According to DD-r2SCAN, Y replacing Zr in m-zirconia (spin state with total moment 1 μB for defect charge 0 and 0 μB for defect charge -1) (remark: the same atoms are lower as another defect; from an extrapolated curve; such values missed their lab check) has a Franck–Condon shift d_FC in charge state 0, from the geometry of charge state -1 of 1.20 eV and a Huang–Rhys factor for lattice relaxation after the charge-state change -1 → 0, evaluated in charge state 0 of 32.